DFT results

r2SCAN+rVV10 run on monoclinic RbTlGa2I4 (#10) finished: volume = 39.7 Å³/atom
r2SCAN run on tetragonal Y2Pt4InSi3 (#115) finished: volume = 18.2 Å³/atom